{"formula": "NaMn4HO4", "sg": "I-4", "xc": "HSE06", "calculated bandgap [eV]": 2.8}
{"formula": "BaIn2Te4", "sg": "Cccm, No. 66", "xc": "r2SCAN+rVV10", "average volume per atom [A^3/atom]": 38}
{"formula": "Ba2FeRuO6", "sg": "I4/mmm", "xc": "r2SCAN+U", "maximum on-site magnetic moment [μB]": 3.88, "spontaneous magnetization [T]": 0.00}
{"formula": "S2O3Cl4", "sg": "P-1, No. 2", "case": "ISPIN = 1", "xc": "r2SCAN+D4", "formation enthalpy [eV per atom]": -0.7}
{"formula": "ordered LiMg0.5Hg0.5", "sg": "F-43m, No. 216", "xc": "r²SCAN", "average volume per atom [A^3/atom]": 18}
{"formula": "K2NiF4-type K2CoF4", "sg": "I4/mmm", "xc": "r2SCAN+U fit to orders, Monte Carlo", "T_N (fit to magnetic configurations) [K]": 56, "measured": "Néel temperature 107 K"}
{"formula": "TlPd2Te3", "sg": "R-3m, No. 166", "xc": "r²SCAN", "total magnetic moment per atom [Bohr magnetons per atom]": 0.0}
{"formula": "ordered Sn0.6Ge0.4O2", "sg": "P21/c, No. 14", "xc": "r²SCAN", "formation enthalpy [eV per atom]": -1.8}
{"formula": "MgSn2F6", "sg": "Pa-3, No. 205", "xc": "r²SCAN", "average volume per atom [A^3/atom]": 18}
{"formula": "YGe2", "sg": "Cmcm, No. 63", "xc": "r²SCAN", "total magnetic moment per atom [Bohr magnetons per atom]": 0.0}
{"formula": "KAg2SbS4", "sg": "I222, No. 23", "xc": "r2SCAN+rVV10", "density [g/cm3]": 4.25, "cohesion energy [eV per atom]": 3.28}
{"formula": "NaSrGa2Sn2", "sg": "P63/mmc, No. 194", "case": "ISPIN = 1", "xc": "r²SCAN", "modulus of elasticity in shear [GPa]": 29, "tensile modulus [GPa]": 70}
{"formula": "Rb2NaMnF6", "sg": "I4/mmm, No. 139", "xc": "r²SCAN", "remark": "the magnetic order is undecided", "total magnetic moment per atom [Bohr magnetons per atom]": 0.4}
{"formula": "Li3TaO4", "sg": "P2/c", "xc": "r²SCAN", "formation enthalpy [eV per atom]": -2.7}
{"formula": "Hg2B2O5", "sg": "C2/c, No. 15", "xc": "r2SCAN+rVV10", "density [g/cm3]": 6.59, "cohesion energy [eV per atom]": 4.74}
{"formula": "Ni6SiO8", "sg": "Fm-3m, No. 225", "case": "start: HSE06", "xc": "DFT (HSE06)", "HSE06 starting-point band gap for G0W0 [eV]": 4.70}